formula & space group & case & functional & remark & result \\
\hline
additional Bi atom in organosilicate glass (SiCOH) with a 25% fraction of CH₂ bridging groups & - & averaged over cells with only the lowest-energy site of each counted & r2SCAN+rVV10 on r2SCAN geometries & not checked against measurements; the glass is a bond-switching model; inside a band & (+3/+2) thermodynamic transition level above the valence band edge -0.69 eV \\
clean Cu(111) surface & - & O atom (bonded to 2 O) of intact adsorbed O3, adsorbate coverage of 1.14 per nm² & PBEsol ΔSCF on r2SCAN+rVV10 geometries & at best metastable, as a reacted form is lower & binding energy E_b of the oxygen 1s level with respect to the Fermi energy after calibration to one experimental line 532.35 eV \\
diamond cubic Si & Fd-3m & Nbᵢ defect, charge 0, spin 1/2, about C3v symmetry, nucleus: Nb with 10 Si at 2.45 to 2.81 Å, part of the defect and with the most spin & r2SCAN on HSE06 geometries & not checked against measurements; sensitive to the k-mesh & nuclear quadrupole coupling constant for niobium-93 -16.4 MHz \\
bare Cu2O(111) & - & ordered monolayer of the phosphonic acid C11H25O3P (R-PO(OH)2 → RPO3H* + H*, R = undecyl, H* on a surface anion), 3.23 molecules per nm², 1 per cell & r2SCAN+rVV10 on rev-vdW-DF2 geometries & not checked against measurements; a non-stoichiometric surface may be more stable; includes a rearrangement of the surface & grafting energy per molecule from the vapour onto the ungrafted surface (favourable when negative) -3.12 eV \\
β-Si3N4(0001) with 6.0 NH2 and 6.0 NH per nm² & - & reaction N-Hf(NEtMe)3* + NH3 + NH3 → N-Hf(NH2)(NEtMe)2* + HNEtMe + NH3 (co-reactant's ligand exchange; following N-H* + Hf(NEtMe)4 → N-Hf(NEtMe)3* + HNEtMe; the grafted Hf is bonded to one NH and one NH2 of the surface), 1.50 nm² cell & r2SCAN+rVV10 & - & d_Hf-N (new bond, final state) 2.03 Å \\
amorphous SiO₂ with one OH group per six Si atoms (Si₃₆O₇₅H₆ model) & - & reaction Si-O + HCl → Si-Cl + H-O of one molecule with one Si-O bond, scission of a representative 1.6 Å bond, with 4 O around the attacked silicon and 2 Si subtending 150° at the leaving oxygen & r2SCAN+rVV10 & this method missed its lab check on reaction energies; the glass is a bond-switching model & reaction free energy ΔG (T = 25 °C, p = 1 bar for each gas) 1.03 eV; reaction free energy ΔG (T = 400 °C, p = 1 bar for each gas) 1.60 eV; reaction free energy ΔG (T = 900 °C, p = 1 bar for each gas) 2.32 eV \\
Zr-substituted anatase TiO₂ (2 Zr on Ti sites per 8 formula units) & - & a single unstressed quasi-random cell & r2SCAN+rVV10 & this method missed its lab check; these methods wrongly put other TiO2 phases below rutile & energy relative to rutile -7.0 meV per formula unit \\
corundum (Al₂O₃) & - & Hf_Al defect, charge state 0, total spin 1/2, approximate point group C3 & DD-PBE0 on HSE06 geometries & - & sum of Al atomic spin populations 0.04 electrons; sum of Hf atomic spin populations 0.63 electrons; sum of O atomic spin populations 0.33 electrons \\
In-Ga-Zn oxide (amorphous, 1:3:2 metal atomic ratio) & - & Zn atom (with a share of the trapped electrons; neighbours O at 1.99, 2.08 and 2.16 Å; nearest metal Ga at 2.52 Å; 1.64 Å from the defect) at an O vacancy (charge 0; the missing O was bonded to 1 In, 1 Ga and 1 Zn; nearest metals Ga at 1.4 Å, Zn at 1.6 Å, In at 2.4 Å, Ga at 3.1 Å and In at 3.4 Å) & r2SCAN meta-GGA & a learned potential made the glass & defect-induced increase in the s-electron population of the atom's sphere 0.06 \\
the Al adatom on Al-terminated L12 Al3Zr(110) & - & ideal cut, lowest-energy termination & r2SCAN meta-GGA & not checked against measurements & effective formation energy (stoichiometric bulk reference, 300 °C) 0.45 eV \\
PdCd & P4/mmm & - & HSE06 hybrid DFT & not checked against measurements & total Fermi surface area, summed over both spins 25.7 Å⁻²; mean Fermi velocity v_F 14.1 ×10⁵ m/s; DOS at E_F 0.201 states/(eV atom) \\
solid CuCl₂ & C2/m & etch reaction CuCl2(s) + HBr(g) → CuClBr(g) + HCl(g) & RPBE//r2SCAN+rVV10 & only r2SCAN+rVV10 has a lab check's verdict & overall ΔE per removed atom 0.30 eV \\
amorphous Ga-Zn mixed oxide with a molar Ga-to-Zn ratio of 1:5 & - & Zn atom (bonded to 4 O; 2.75 Å from the defect) at an O vacancy holding two H (charge +2; as one H on metal and a hydroxyl; the missing O was bonded to 4 Zn; nearest metals Zn at 2.1 Å, Zn at 2.2 Å, Zn at 2.3 Å, Zn at 2.8 Å and Zn at 3.7 Å) & LAK on r2SCAN geometries & such values missed their lab check; a learned potential made the glass & nuclear quadrupole coupling constant C_Q of ⁶⁷Zn 23.4 MHz \\
wurtzite GaN & P63mc & interstitial F, charge -1, no free-carrier scattering, 1e20 defects/cm³, averaged over directions & PBEsol (partly with r2SCAN force constants) + T-matrix and Boltzmann transport & the same calculation in r2SCAN missed its lab check on dopants that give free carriers; the defect's scattering is probably a little low & lattice thermal conductivity κ_L at 200 K 238 W/m-K; lattice thermal conductivity κ_L at 400 K 116 W/m-K; lattice thermal conductivity κ_L at 600 K 77.7 W/m-K \\
Mo₂N & I4₁/amd & O randomly substituted for N, N-site fraction 19%, overall site fraction 6.2/100, no phonons, direction-averaged & LDA + Kubo-Greenwood on PBEsol geometries & not checked against measurements; the perfect host distorts too; even the perfect host changes shape in PBEsol, so it may not keep this structure & electrical resistivity in the T → 0 limit 49.9 uOhm cm; residual electrical resistivity normalized by defect concentration 8.0 μΩ cm per % of sites \\
TiPtSi & Pnma & r2SCAN structure, axes b < a < c & r2SCAN + Boltzmann transport with a constant relaxation time & this method missed its lab check on Hall coefficients for a constant mean free path; a component's sign depends on the scattering that is assumed & ordinary R_H at 295 K (H ∥ a, low-field limit, negative if electron-like) -32.1 ×10⁻¹⁰ m³/C; weak-field ordinary Hall coefficient at 295 K with the magnetic field along the b axis 51.2 ×10⁻¹⁰ m³/C; low-field ordinary Hall coefficient R_H at 295 K for B ∥ c 3.99 ×10⁻¹⁰ m³/C; low-field ordinary Hall constant at 295 K, averaged over field directions (positive if hole-like) 7.72 ×10⁻¹⁰ m³/C \\